Calculated properties

PBEsol gives Cs3RbPd2Te4 (C2) an enthalpy of formation of -0.81 eV/atom.

BLYP gives Sn4SSeTe2 (R3m) a CBM effective mass of 0.26 mₑ.

PET-MAD-S 1.6 (machine-learned potential) predicts that SrMgAg2AlIn (C2/m) has a Hill shear modulus of 23.67 GPa, an E_Hill of 61.22 GPa, a highest phonon frequency at q = 0 for the cell used in the calculation of 277.0 cm⁻¹, an energy relative to the composition-weighted average of SrMgAg2In2 and SrMgAg2Al2 in their P-3m1 forms of 0.222 meV per atom, a VRH Poisson's ratio of 0.293 and a longitudinal sound speed in the polycrystalline material of 3.826 km/s.

PBEsol predicts that Hg4TeS3 (P-43m) has a Hill shear modulus of 13.80 GPa, an E_Hill of 38.15 GPa, a highest phonon frequency at q = 0 for the cell used in the calculation of 246.7 cm⁻¹, an energy relative to the composition-weighted average of HgTe and HgS in their F-43m forms of 24.06 meV per atom, a VRH Poisson's ratio of 0.383 and a longitudinal sound speed in the polycrystalline material of 3.069 km/s.